Formula; Space group; Method; Mean distance from the Mn site to its 6 nearest neighbours [Å]
MnGe7SeTe7; Cm; r2SCAN; 2.945